{"formula": "wet-etch step in which aqueous F⁻ with NH₄⁺ cleaves the Si-Si bond of Si(SiH₃)₂F-SiH₃ (cluster model of Si)", "case": "3 more waters included explicitly, 1 mol dm⁻³ etchant with its components already associated, proceeds associatively", "xc": "ωB97M-V/C-PCM//B3LYP-D4", "remark": "this method missed its lab check; the change with temperature is unreliable; B3LYP-D4 and ωB97M-V disagree, so the saddle may be misplaced", "log10 of the Eyring rate per bond in s⁻¹ (80 °C, 1 mol/L of preassociated etchant)": 0.2}
{"formula": "V_N + F near the SiO₂/GaN(11̄00) interface", "case": "GaN side of interface 1, d = 0.5 Å", "xc": "r²SCAN", "remark": "one site in one model; includes a wider rearrangement of the stack; not checked against measurements", "binding energy (positive if bound) relative to interstitial F 5.2 Å into the GaN (Fermi level at mid-gap of GaN) [eV]": 3.34}
{"formula": "amorphous-phase InGaZnO₄", "case": "reaction Zn-O + NH3 → Zn-NH2 + H-O of one molecule with one Zn-O bond, at one 1.97 Å bond picked for a low transition state, with the attacked Zn bonded to 5 O, and the leaving O to 2 Zn, 1 Ga and 1 In at angles of 91°, 104° and 148° to the bond", "xc": "r2SCAN+rVV10", "remark": "barely checked against measurements; a learned potential made the glass; other bonds change too; probably about 0.2 eV too low, to judge by coupled cluster on molecules; the search is unsure in glasses with a metal; includes the molecule's move from another atom, where it may react more easily; the attacked bond doesn't fully break; a higher saddle may lie on the way", "activation barrier (from the molecule's lowest state beside the bond) [eV]": 0.65}
{"formula": "C2H4 adsorbed on bare Si0.5Ge0.5(100), with buckled dimers (p(2×2))", "case": "coverage 0.82 per nm², intact", "xc": "RPBE-D3//r2SCAN+rVV10", "remark": "the same calculation in r2SCAN+rVV10 missed its lab check; one random arrangement of the alloy", "adsorption energy (negative if bound) [eV]": -1.23}